a free-standing (101) film of 10 cation layers cut from tetragonal (P42/nmc) HfO2, indexed on a 3.6 × 3.6 × 5.2 Å cell, bare by r2SCAN+rVV10 (remark: not checked against measurements) -> surface energy σ (mean of both faces) 1.6 J/m^2, total energy relative to the bulk m-phase (P21/c) 345.0 meV per cation, parent bulk phase energy with the monoclinic (P21/c) bulk set to zero 127.8 meV per cation, absolute difference in E_vac between the top and bottom surfaces 0.00 eV
free-standing (010) slab of antipolar orthorhombic (Pbca) ZrO2 with 6 cation layers, indices based on a 10.1 × 5.3 × 5.1 Å unit cell, -3% in-plane biaxial strain, no adsorbates by PBEsol on r2SCAN+rVV10 geometries (remark: not checked against measurements) -> surface energy σ (mean of both faces, relative to the equally strained crystal) 1.7 J/m^2, energy relative to the unstrained bulk monoclinic (P21/c) phase 535.3 meV per cation, parent-crystal energy at the film's strain, referenced to the bulk monoclinic P21/c phase at zero strain 98.5 meV per cation, absolute difference in E_vac between the top and bottom surfaces 0.00 eV